Computed values

Calculations on RbLiNp2Se4 [Cmcm, No. 63] with r²SCAN+rVV10 yield an atomic volume of 28.3 A^3/atom.

Calculations on Ti4GaSiC2 [P-6m2] with r²SCAN yield an atomic volume of 13.2 A^3/atom.

Calculations on CsSnIO6 [P312, No. 149] with r²SCAN yield an atomic volume of 18.4 A^3/atom.

Calculations on Pd5SnBi [P4/mmm, No. 123] with r²SCAN yield an atomic volume of 18.0 A^3/atom.